Computed values

crystal, space group, case, theory, remark, core-level In 3d binding-energy shift (relative to the same site in the perfect crystal) [eV], core-level In 3d binding-energy shift (relative to the mean over In's sites in the perfect crystal) [eV], initial-state part of the In 3d shift (relative to the same site in the perfect crystal) [eV], final-state (screening) part of the In 3d shift (relative to the same site in the perfect crystal) [eV]
InGaZnO4, P2/m, "Re on Ga's site, Ga and Zn ordered in rows, charge +4, atom: In with 6 O at 2.12 to 2.53 Å, 3.8 Å from the defect", r²SCAN ΔSCF, "such values missed their lab check, which had only other elements", 1.26, 1.24, 1.32, -0.06